Simulation summary

HSE06 + transition-state theory with a kT/h prefactor run on normal O site near the interface of an amorphous Al₂O₃ film on amorphous InGa₃Zn₂O₈, 6.3 Å into the amorphous InGa3Zn2O8 from interface 1, total charge +1, reaction: O-H → H on another O, sought towards the channel's middle (remark: one path at one site in one model; not checked against measurements) finished: log10(k_forward [s⁻¹]), ZPE included, at 125 °C = 5.1, log10(k_forward [s⁻¹]), ZPE included, at 400 °C = 8.5, log10(k_rev/s⁻¹) with zero-point energy correction at 125 °C = 7.2, log10(k_rev/s⁻¹) with zero-point energy correction at 400 °C = 9.8
HISS + transition-state theory with a kT/h prefactor run on a regular Si-O bond near the interface of SiO2 on the polar faces of 4H-SiC, 0.1 Å into the amorphous SiO2 from interface 1, the Si face, (0001), of 4H-SiC against SiO2, total charge 0, reaction: Si-O + H2 → Si-H + H-O (remark: one path at one site in one model; the reactants have a lower arrangement; not checked against measurements) finished: log10(k_forward [s⁻¹]), ZPE included, at 125 °C = -4.5, log10(k_forward [s⁻¹]), ZPE included, at 400 °C = 2.9
r²SCAN + transition-state theory with a kT/h prefactor run on near-interfacial oxygen vacancy in the SiO₂/Si(001) system, 0.0 Å into the Si from interface 1, total charge 0, reaction: Si-Si + H2O → Si-OH + H-Si (remark: one path at one site in one model; may include a change elsewhere in the stack; an end point may not be fully relaxed; not checked against measurements) finished: log10(k_forward [s⁻¹]), ZPE included, at 125 °C = -12.7, log10(k_forward [s⁻¹]), ZPE included, at 400 °C = -2.0, log10(k_rev/s⁻¹) with zero-point energy correction at 125 °C = -16.0, log10(k_rev/s⁻¹) with zero-point energy correction at 400 °C = -4.0